DFT results

Formula & Space group & Case & Method & Remark & Result \\
\hline
HF on the Si-terminated (021) facet of TiSi₂ in the C49 structure (axis convention a < c < b) & - & - & detailed balance with unit sticking on RPBE//rev-vdW-DF2 & the same calculation in rev-vdW-DF2 missed its lab check on binding energies & log10 of the desorption rate constant in s⁻¹ (200 °C) 13.5; log10 of the desorption rate constant in s⁻¹ (300 °C) 13.5; log10 of the desorption rate constant in s⁻¹ (400 °C) 13.5 \\
m-ZrO₂ & - & complex of C replacing O and H in an interstitial position, lowest-energy structure taken separately for each charge & r²SCAN & not checked against measurements & relaxation volume (charge +3, Fermi level at the valence band top) 12.5 Å³; relaxation volume (charge +3, Fermi level at the conduction band bottom) 12.9 Å³; slope of the formation energy with tensile biaxial strain in the (001) plane (charge +3, Fermi level at the valence band top) 18 meV/%; slope of the formation energy with tensile strain under uniaxial stress along [100] (charge +3, Fermi level at the valence band top) -72 meV/% \\
Si-I & - & substitutional Ni impurity, charge -2, spin 1, about C3v symmetry, nucleus: Si with 1 Ni at 2.26 Å and 3 Si at 2.33 to 2.34 Å, 2.26 Å from the atom with the most spin & HSE06 & rough, as it's sensitive to the k-mesh; the isotropic part lacks core polarization & isotropic ²⁹Si hyperfine coupling a 15.7 MHz; axial ²⁹Si hyperfine coupling b (A∥ = a + 2b) -0.41 MHz \\
monoclinic Ga₂O₃ & - & H in an interstitial position, charge state +1, free-carrier scattering neglected, directionally averaged & PBEsol (partly with r2SCAN force constants) + T-matrix and Boltzmann transport & the same calculation in r2SCAN missed its lab check on dopants that give free carriers; the defect's scattering is probably a little low; rough, as an atom is too loosely held to be harmonic & lattice thermal conductivity at 300 K (1e17 defects/cm³) 17.0 W/(m K); lattice thermal conductivity at 300 K (1e18 defects/cm³) 16.9 W/(m K); lattice thermal conductivity at 300 K (1e19 defects/cm³) 16.6 W/(m K); lattice thermal conductivity at 300 K (1e20 defects/cm³) 14.8 W/(m K); lattice thermal conductivity at 300 K (1e21 defects/cm³) 10.0 W/(m K) \\
MFM capacitor at V = 0 (film: Pca21 Hf₀.₅Zr₀.₅O₂ (001), both electrodes: TiN (111) with Ti termination) & - & 8 cation planes thick, ordered alloy, at +2% biaxial strain, rock-salt TiN strained to fit the film, abrupt single-domain model, polarization counted from cubic fluorite, at the interface that the polarization points toward & r2SCAN+rVV10 & not checked against measurements; the film reconstructed here & distance from the film's outermost cations to the electrode's first plane 2.60 Å; buckling of the electrode's first plane 0.25 Å; Bader charge of the nearer half of the electrode 5.99 e/nm²; mean Bader charge of the film's outermost O -1.40 e; greatest height of the film's O beyond its outermost cations 1.53 Å \\
TiO₂/GeO₂ superlattice (rutile phase, (001) stacking) & - & 3 and 1 cation planes in turn, stress-free, space group Amm2, the ideal rutile cell's axes a ≤ b, single domain at 0 K and fixed strain & LDA & the same calculation in r2SCAN+rVV10 missed its lab check; the cell is polar, so this may be a frozen ferroelectric's response; undoped rutile TiO2 comes out much too soft & mean static permittivity 73.1; static permittivity normal to the layers 105; static permittivity along a 57.2; static permittivity along b 57.2; static permittivity along c 105 \\
lone copper atom on a free-standing one-layer 1H-WSe₂ membrane with a top-side Se vacancy dimer & - & as adsorbed, incident from above & r2SCAN+rVV10 & this method missed its lab check & height above the sheet's mid-plane 1.70 Å \\
monoclinic HfO2 & P21/c & interstitial H next to interstitial H, charge 0 & r²SCAN & such values missed their lab check & initial-state O 1s binding-energy shift from the perfect crystal (one atom 3.1 Å from the defect's centre) 0.02 eV; initial-state O 1s binding-energy shift from the perfect crystal (one atom 4.7 Å from the defect's centre) 0.07 eV; initial-state O 1s binding-energy shift from the perfect crystal (one atom 4.8 Å from the defect's centre) 0.06 eV \\
AlN(10-10) passivated with NH₂ on Al and H on N, one on each top-layer atom & - & reaction N-H* + ZrCp(NMe2)3 → N-Zr(C5H5)(NMe2)2* + HNMe2 (first ligand exchange), 0.93 nm² supercell & transition-state theory on rev-vdW-DF2//r2SCAN+rVV10 & r2SCAN+rVV10 missed its lab check on barriers & log10 of the rate constant of crossing the barrier in s⁻¹ (from the adsorbed state, 100 °C) -0.6; log10 of the rate constant of crossing the barrier in s⁻¹ (from the adsorbed state, 200 °C) 2.1; log10 of the rate constant of crossing the barrier in s⁻¹ (from the adsorbed state, 300 °C) 3.9; log10 of the rate constant of crossing the barrier in s⁻¹ (from the adsorbed state, 400 °C) 5.1 \\
an O vacancy near the interface of amorphous Al2O3 on amorphous InGaZn4O7 & - & 2.1 Å into the amorphous Al2O3 from interface 2, total charge +1, reaction: H in the O vacancy → the vacancy + H on a nearby anion & HISS + transition-state theory with a kT/h prefactor & one path at one site in one model; the reactants have a lower arrangement; not checked against measurements & log10 of the zero-point-corrected forward rate per second (at 125 °C) -4.5; log10 of the zero-point-corrected forward rate per second (at 400 °C) 2.8 \\
aqueous equilibrium [Bi(C2H3N3)(H2O)7]³⁺ ⇌ [Bi(C2H3N3)(OH)(H2O)4]²⁺ + 2 H2O + H⁺ & - & ligand, in any protonation state: 1,2,4-triazole & LC-ωPBE-D3(BJ)/SMD//B3LYP-D4 with no outer waters and a literature proton hydration energy & the same calculation in ωB97M-V/SMD missed its lab check; the method's mean absolute error on like measurements is 4.1 log units & pKa at 25 °C -1.3 \\
gaseous Ga(CF3) & - & name: (trifluoromethyl)gallium & ωB97M-V//ωB97X-D3(BJ) & - & ground-state spin multiplicity 1 \\